Calculated properties

compound	space group	case	method	remark	result
amorphous Al2O3 capped with amorphous ZrO2	-	Zr atom (bonded to 6 O at 2.00 to 2.73 Å; 2.0 Å from the defect's centre; 0.5 Å into the amorphous ZrO2 from the interface) at an O vacancy (charge 0; 0.6 Å into the amorphous ZrO2 from the interface) in a stack	HSE06 ΔSCF	atoms' shifts narrowly missed their lab check; one small model of the interface	core-level Zr 3d binding-energy shift (relative to the mean line inside the amorphous ZrO2 without the defect) -0.64 eV
orthorhombic Hf0.5Zr0.5O2(100) film on an amorphous SiO2 substrate	-	Zr atom (bonded to 1 H at 1.99 Å and 7 O at 2.07 to 2.44 Å; bonded to the added H; 3.6 Å into the orthorhombic Hf0.5Zr0.5O2 from the interface) at interstitial H (charge -1; 3.4 Å into the orthorhombic Hf0.5Zr0.5O2 from the interface) in a stack	HSE06 ΔSCF	atoms' shifts narrowly missed their lab check; one small model of the interface; the alloy is an ordered stand-in	core-level Zr 3d binding-energy shift (relative to the mean line inside the orthorhombic Hf0.5Zr0.5O2 without the defect) -0.76 eV
monoclinic zirconium(IV) oxide	P21/c, monoclinic	Zn_Zr defect, charge -2, atom: Zr with 7 O at 1.98 to 2.31 Å, 3.8 Å from the defect	HSE06 ΔSCF on r2SCAN geometries	such values missed their lab check, which had only other elements	core-level Zr 3d binding-energy shift (relative to the perfect crystal) -0.52 eV
hafnium zirconate (HfZrO4)	Pc, monoclinic	F_O–C_O pair, polar orthorhombic phase, Hf and Zr in alternate (001) planes, charge +1, on the O site with 2 Zr at 2.04 to 2.16 Å and 1 Hf at 2.13 Å and the O site with 2 Hf at 2.04 to 2.13 Å and 1 Zr at 2.17 Å, atom: Zr with 5 O at 2.06 to 2.14 Å, 1 C at 2.15 Å and 1 F at 2.46 Å, 2.2 Å from the defect	PBEsol ΔSCF on r2SCAN geometries	such values missed their lab check, which had only other elements	core-level Zr 3d binding-energy shift (relative to the perfect crystal) -0.61 eV
monoclinic-phase (001) ZrO2 on top of a-SiO2	-	Zr atom (bonded to 7 O at 2.07 to 2.35 Å; 6.3 Å into the monoclinic ZrO2 from the interface) in a stack	r2SCAN ΔSCF on HSE06 geometries	atoms' shifts narrowly missed their lab check; one small model of the interface	core-level Zr 3d binding-energy shift (relative to the mean line inside the monoclinic ZrO2) 0.00 eV
amorphous ZrO2 between TiN(001) electrodes with 5.2 more O per nm²	-	Zr atom (bonded to 8 O at 2.09 to 2.67 Å; bonded to the added O; 3.7 Å into the amorphous ZrO2 from the electrode's outer plane) at interstitial O (1.9 Å into the amorphous ZrO2 from the electrode's outer plane) in a stack	PBEsol ΔSCF on r2SCAN geometries	atoms' shifts narrowly missed their lab check; one small model of the interface; includes a wider rearrangement of the stack; the shift's zero is unsure by a few tenths of an eV	core-level Zr 3d binding-energy shift (relative to the mean line 3 to 5.5 Å from the metal in the amorphous ZrO2 without the defect) 0.18 eV; initial-state part of the Zr 3d shift (relative to the mean line 3 to 5.5 Å from the metal in the amorphous ZrO2 without the defect) 0.31 eV; final-state (screening) part of the Zr 3d shift (relative to the mean line 3 to 5.5 Å from the metal in the amorphous ZrO2 without the defect) -0.13 eV
α-quartz silicon(IV) oxide	-	Zr_Si–B_Si pair, charge -1, atom: Zr with 4 O at 1.89 to 1.97 Å, part of the defect	r2SCAN ΔSCF	such values missed their lab check, which had only other elements	core-level Zr 3d binding-energy shift (relative to Zr on Si's site at charge 0) -1.19 eV; initial-state part of the Zr 3d shift (relative to Zr on Si's site at charge 0) -1.15 eV; final-state (screening) part of the Zr 3d shift (relative to Zr on Si's site at charge 0) -0.04 eV
monoclinic hafnium(IV) oxide	P21/c, monoclinic	V_O–Zr_Hf pair, charge 0, on the O site with 4 Hf at 2.14 to 2.25 Å, atom: Zr with 6 O at 2.05 to 2.25 Å, part of the defect	HSE06 ΔSCF on r2SCAN geometries	such values missed their lab check, which had only other elements	core-level Zr 3d binding-energy shift (relative to Zr on Hf's site at charge 0) -1.10 eV
TiN(111)/Hf0.5Zr0.5O2 (orthorhombic)/TiN(111) + 5.6 O/nm²	-	Zr atom (bonded to 6 O at 2.06 to 2.38 Å; 2.1 Å from the defect's centre; 2.8 Å into the orthorhombic Hf0.5Zr0.5O2 from the electrode's outer plane that the polarization points away from) at an O vacancy (3.8 Å into the orthorhombic Hf0.5Zr0.5O2 from the electrode's outer plane that the polarization points away from) in a stack	LAK ΔSCF on r2SCAN geometries	atoms' shifts narrowly missed their lab check; one small model of the interface; the oxide has a head-to-head domain wall; without the defect, a final state screened by an electron from the metal, up to 1 eV under the poorly screened one; a final state screened by an electron from the metal, up to 1 eV under the poorly screened one	core-level Zr 3d binding-energy shift (relative to the same atom without the defect) -0.47 eV
orthorhombic Hf0.5Zr0.5O2 sandwiched between W(001) electrodes with 6.0 additional O atoms/nm²	-	Zr atom (bonded to 7 O at 2.08 to 2.25 Å and 1 H at 2.38 Å; bonded to the added H; 2.7 Å into the orthorhombic Hf0.5Zr0.5O2 from the electrode's outer plane that the polarization points towards) at interstitial H (0.4 Å outside the electrode's outer plane that the polarization points towards) in a stack	LAK ΔSCF on r2SCAN geometries	atoms' shifts narrowly missed their lab check; one small model of the interface; the stack has a lower, rebuilt form; without the defect, a final state screened by an electron from the metal, up to 1 eV under the poorly screened one; a final state screened by an electron from the metal, up to 1 eV under the poorly screened one	core-level Zr 3d binding-energy shift (relative to the same atom without the defect) 0.30 eV